First-principles data

| Crystal | Space group | Case | Functional | E_vac − EF [eV] |
|---|---|---|---|---|
| Sc4AgGaAl2 | R-3m | (10-11) surface, ending in half a plane of Al over Sc and Ga | r2SCAN meta-GGA | 3.53 |
| LaNiIn | P-62m | (0001) surface, ending in Ni2In3 over La3Ni | r2SCAN meta-GGA | 4.09 |